crystal  space group  expt.  theory  remark  average high-frequency dielectric constant  polarization-averaged long-wavelength refractive index
TiBaO₃  No. 38  refractive index 2.395 (orthorhombic, at 589 nm, least principal value); TiBaO3 (P4mm): electronic permittivity 5.76 (approximate, square of visible refractive index 2.4)  PBEsol+U  -  5.592  2.365
Al₂Sc₂B₃N₇  No. 44  -  PBEsol  doubtful  6.290  2.508